First-principles data

Q: What does optB88-vdW//rev-vdW-DF2 give for the surface reaction CH3CH2I(ads) → CH3CHI(ads) + H(ads) on Mo(110) precovered with 2.3 ethylcyclopentadienyl groups per nm² (supercell area of 1.75 nm²) (remark: the same calculation in rev-vdW-DF2 missed its lab check on clean surfaces' barriers; the clean surface's value is doubtful; a reactant or product has no intact minimum; the clean surface's cell may differ in width; further bonds break past the saddle)?
A: The energy of the transition state less that on the clean surface, both relative to the gas is 1.29 eV.

Q: What does r²SCAN+rVV10//rev-vdW-DF2 give for the reaction AlH(CH3)2* → Al(CH3)2* + H* on Al/Ir-terminated IrAl(110) precovered with 15.6 Ir per nm² (1.02 nm² cell) (remark: the same calculation in rev-vdW-DF2 missed its lab check on clean surfaces' barriers; the clean surface was searched harder than the layer; the clean surface's value is doubtful)?
A: The energy of the transition state less that on the clean surface, both relative to the gas is -0.37 eV.

Task: estimate the r²SCAN+rVV10//rev-vdW-DF2 result for the reaction Ti(N(CH3)2)3(Cp)* → Ti(N(CH3)2)3* + (Cp)* on Si-terminated C54-TiSi2(111) precovered with 2.8 (Cp) per nm² (supercell area of 1.82 nm²) (remark: the same calculation in rev-vdW-DF2 missed its lab check on clean surfaces' barriers; it binds differently on the clean surface).
Answer: energy of the transition state less that on the clean surface, both relative to the gas 2.15 eV

Q: What does optB88-vdW//rev-vdW-DF2 give for the Al(CH3CH(CH2)CH3)3* → Al(CH3CH(CH2)CH3)2* + CH3CH(CH2)CH3* step on Al3Sc(111) with mixed Al/Sc termination and a preadsorbed I layer of 5.4 atoms nm⁻² (supercell area of 2.03 nm²) (remark: the same calculation in rev-vdW-DF2 missed its lab check on clean surfaces' barriers; the saddle has no imaginary mode on a rigid slab; it binds differently on the clean surface)?
A: The energy of the transition state less that on the clean surface, both relative to the gas is 1.29 eV.

Task: estimate the optB88-vdW//rev-vdW-DF2 result for RhCl(PF3)2* + H* → Rh(PF3)2* + HCl* over Rh(211) at an H precoverage of 11.2 per nm² (supercell area of 1.78 nm²) (remark: the same calculation in rev-vdW-DF2 missed its lab check on clean surfaces' barriers; the clean surface was searched harder than the layer; only an estimate, as no saddle converged; a reactant or product has no intact minimum; the clean surface's value is doubtful).
Answer: energy of the transition state less that on the clean surface, both relative to the gas 1.06 eV

Task: estimate the RPBE//rev-vdW-DF2 result for the reaction Ir(acac)3* → Ir(CH3C(O)CC(CH3)O)(acac)2* + H* on Ir(211) precovered with 5.5 CH3 per nm² (1.82 nm² cell, acac: acetylacetonate).
Answer: energy of the transition state less that on the clean surface, both relative to the gas 2.61 eV

Task: estimate the optB88-vdW//rev-vdW-DF2 result for the reaction Si2H6* → 2 SiH3* on Co/Si-terminated CoSi(100) precovered with 3.4 CO per nm² (1.17 nm² cell) (remark: the same calculation in rev-vdW-DF2 missed its lab check on clean surfaces' barriers; the clean surface's value is doubtful).
Answer: energy of the transition state less that on the clean surface, both relative to the gas -0.07 eV

Task: estimate the optB88-vdW//rev-vdW-DF2 result for the reaction Si2Cl6* → 2 SiCl3* on Si-terminated NbSi2(10-12) precovered with 5.2 I per nm² (supercell area of 1.53 nm²) (remark: the same calculation in rev-vdW-DF2 missed its lab check on clean surfaces' barriers; the clean surface's value is doubtful; only an estimate, as no saddle converged; it binds differently on the clean surface).
Answer: energy of the transition state less that on the clean surface, both relative to the gas 1.30 eV

Q: What does rev-vdW-DF2 give for the reaction Cu(dmap)2* → Cu(CH3N(CH3)CH2C(CH3)O)(dmap)* + H* on Al-terminated θ-CuAl2(001) precovered with 16.4 H per nm² (1.83 nm² cell, dmap: 1-dimethylamino-2-propoxide) (remark: this method missed its lab check on clean surfaces' barriers; the saddle has no imaginary mode on a rigid slab; the surface itself rearranges; the layer rearranges into a higher form than its reference, and a lower one may exist; may include a further rebuilding of the surface; the clean surface was searched harder than the layer)?
A: The energy of the transition state less that on the clean surface, both relative to the gas is 1.70 eV.

Task: estimate the optB88-vdW//rev-vdW-DF2 result for the decomposition of SiH3Cl* to SiH2Cl* + H* over silicon-terminated Mo3Si(110) with preadsorbed chlorine (8.9 atoms/nm²) (supercell area of 1.35 nm²) (remark: the same calculation in rev-vdW-DF2 missed its lab check on clean surfaces' barriers; the saddle has no imaginary mode on a rigid slab; the layer rearranges into a higher form than its reference, and a lower one may exist; DFT didn't follow the whole path; it binds differently on the clean surface).
Answer: energy of the transition state less that on the clean surface, both relative to the gas 2.19 eV

Q: What does rev-vdW-DF2 give for the reaction SiH3N(CH3)2* → N(CH3)2* + SiH3* on Si-terminated MnP-type RhSi(011) (axes b < a < c) precovered with 7.6 Cl per nm² (supercell area of 1.58 nm²) (remark: this method missed its lab check on clean surfaces' barriers)?
A: The energy of the transition state less that on the clean surface, both relative to the gas is 0.56 eV.

Task: estimate the r²SCAN+rVV10//rev-vdW-DF2 result for the reaction N2H4* → 2 NH2* on Ru(0001) precovered with 1.3 chd per nm² (1.59 nm² cell, chd: 1,3-cyclohexadiene) (remark: the same calculation in rev-vdW-DF2 missed its lab check on clean surfaces' barriers; the search may have missed a lower arrangement of the layer; the clean surface's cell may differ in width).
Answer: energy of the transition state less that on the clean surface, both relative to the gas 0.52 eV

Task: estimate the rev-vdW-DF2 result for the reaction TaCl* → Ta* + Cl* on Al-terminated Al3Ta(110) precovered with 2.9 I per nm² (1.4 nm² cell) (remark: this method missed its lab check on clean surfaces' barriers).
Answer: energy of the transition state less that on the clean surface, both relative to the gas -1.01 eV

Q: What does r²SCAN+rVV10//rev-vdW-DF2 give for the reaction HI* → H* + I* on Si-terminated NiSi2(111) precovered with 6.9 I per nm² (1.15 nm² cell) (remark: the same calculation in rev-vdW-DF2 missed its lab check on clean surfaces' barriers; the clean surface's value is doubtful)?
A: The energy of the transition state less that on the clean surface, both relative to the gas is 0.21 eV.

Q: What does r²SCAN+rVV10//rev-vdW-DF2 give for Ni(CO)4* → Ni(CO)3* + CO* on the Al/Ni-terminated NiAl(110) surface with 12.8 preadsorbed Al atoms/nm² (supercell area of 0.94 nm²) (remark: the same calculation in rev-vdW-DF2 missed its lab check on clean surfaces' barriers; the saddle has no imaginary mode on a rigid slab; the surface itself rearranges; the clean surface was searched harder than the layer; the clean surface's value is doubtful)?
A: The energy of the transition state less that on the clean surface, both relative to the gas is 1.96 eV.

Q: What does RPBE//rev-vdW-DF2 give for the reaction NiCp(NO)* → Ni(Cp)* + NO* on Ni-terminated δ-Ni2Si(100) (axes b < a < c) precovered with 5.7 CH3 per nm² (supercell area of 1.05 nm²) (remark: the layer rearranges into a higher form than its reference, and a lower one may exist; DFT didn't follow the whole path; it binds differently on the clean surface)?
A: The energy of the transition state less that on the clean surface, both relative to the gas is 1.85 eV.

Task: estimate the rev-vdW-DF2 result for the reaction Ni(CH2CHCH2)(Cp)* → Ni(Cp)* + CH2CHCH2* on Ni/Si-terminated NiSi(111) precovered with 2.6 N(CH3)2 per nm² (supercell area of 1.16 nm²) (remark: this method missed its lab check on clean surfaces' barriers; the barrier may be too high, as the path starts above the reactants' lowest state; the layer rearranges into a higher form than its reference, and a lower one may exist; it binds differently on the clean surface).
Answer: energy of the transition state less that on the clean surface, both relative to the gas 1.13 eV

Q: What does rev-vdW-DF2 give for the reaction Ti(N(CH3)2)2Cl2* → Ti(N(CH3)2)Cl2* + N(CH3)2* on Al-terminated Al3Ti(110) precovered with 7.1 CH3 per nm² (1.4 nm² cell) (remark: this method missed its lab check on clean surfaces' barriers; the layer has a lower arrangement that the search missed; the layer rearranges into a higher form than its reference, and a lower one may exist; the search may have missed a lower arrangement of the layer; the layer is metastable; only an estimate, as no saddle converged; it binds differently on the clean surface)?
A: The energy of the transition state less that on the clean surface, both relative to the gas is 4.10 eV.

Q: What does rev-vdW-DF2 give for the reaction SiH3N(CH3)2* → N(CH3)2* + SiH3* on Si-terminated tetragonal MoSi2(112) precovered with 19.4 Mo per nm² (1.24 nm² cell) (remark: this method missed its lab check on clean surfaces' barriers; the barrier may be too high, as the path starts above the reactants' lowest state; the surface itself rearranges; the layer rearranges into a higher form than its reference, and a lower one may exist; it binds differently on the clean surface)?
A: The energy of the transition state less that on the clean surface, both relative to the gas is -1.61 eV.

Task: estimate the RPBE//rev-vdW-DF2 result for the reaction Co(acac)2* → Co(CH3C(O)CHC(CH2)O)(acac)* + H* on Si-terminated CoSi2(111) precovered with 4.7 I per nm² (1.49 nm² cell, acac: acetylacetonate) (remark: the layer rearranges into a higher form than its reference, and a lower one may exist; it binds differently on the clean surface).
Answer: energy of the transition state less that on the clean surface, both relative to the gas 1.96 eV

Q: What does optB88-vdW//rev-vdW-DF2 give for the elementary step Co(CO)3(NO)* → Co(CO)2(NO)* + CO* on the Al/Co termination of CoAl(110) in the presence of 17.6 preadsorbed Co atoms/nm² (supercell area of 0.91 nm²) (remark: the same calculation in rev-vdW-DF2 missed its lab check on clean surfaces' barriers; only an estimate, as no saddle converged; the clean surface's value is doubtful; further bonds break past the saddle)?
A: The energy of the transition state less that on the clean surface, both relative to the gas is -0.84 eV.

Task: estimate the r²SCAN+rVV10//rev-vdW-DF2 result for the reaction Ru(Me-amd)2(CO)2* → Ru(Me-amd)(CO)2* + Me-amd* on Al-terminated RuAl(100) precovered with 1.9 CH3CH(CH2)CH3 per nm² (1.61 nm² cell, Me-amd: N,N'-dimethylacetamidinate) (remark: the same calculation in rev-vdW-DF2 missed its lab check on clean surfaces' barriers; the barrier may be far too high, as the path may not begin at the reactant's lowest pose; the clean surface was searched harder than the layer; DFT didn't follow the whole path; the clean surface's value is doubtful; it binds differently on the clean surface).
Answer: energy of the transition state less that on the clean surface, both relative to the gas -0.47 eV

Q: What does r²SCAN+rVV10//rev-vdW-DF2 give for H2* → 2 H* on silicon-terminated TaSi2(10-12) precovered with 5.2 chlorine atoms per square nanometre (supercell area of 1.53 nm²) (remark: the same calculation in rev-vdW-DF2 missed its lab check on clean surfaces' barriers; the clean surface's value is doubtful; it binds differently on the clean surface)?
A: The energy of the transition state less that on the clean surface, both relative to the gas is -0.39 eV.